Calculated properties

r²SCAN predicts that Au$_{2}$Ca$_{5}$Sb [I4/mcm, no. 140] has a states at the Fermi level of 0.48 per eV per atom. r²SCAN predicts that SnNaF$_{5}$ [C2/c, no. 15] has a volume of 15.6 Å³ per atom. r²SCAN predicts that Sc4IrCu3 [P4/mmm] has a nearest neighbours (Sc–Cu) of 2.79 Å and a nearest neighbours (Sc–Ir) of 2.79 Å. r²SCAN gives Ni$_{9}$MgSb$_{2}$ [P4/mmm, no. 123] a volume of 12.3 Å³ per atom.